Computed values

Within GGA-PBEsol, Ru/Pt(111) (single Ru adatom, 0.25 ML Cl) (remark: a lower site may have been missed; the adatom is metastable, as it's lower once it enters or rearranges the surface; functionals disagree on its spin; the clean slab's structure differs between functionals; the added element's arrangement is assumed) is found to have a shortest adatom–Cl bond length at the global-minimum site of 2.23 Å, a z$_{ad}$ − z$_{top}$(clean) at the lowest-energy site of -0.08 Å, a Bader charge q in the most favorable site of 0.66 e and an abs(m$_s$) of the adatom from Hirshfeld partitioning, lowest-energy adsorption site of 0.00 μB.